| Crystal | Space group | Theory | Result |
|---|---|---|---|
| double perovskite La2FeCoO6 | #148 | HISS | direction-averaged hole mass mh (harmonic mean) 0.838 m_e; largest local magnetic moment (spin contribution) 4.170 μ_B |
| Rh-Ag compound RhAg | #221 | MACE-MPA-0 (machine-learned potential) | volume per atom 16.3 Å³ per atom |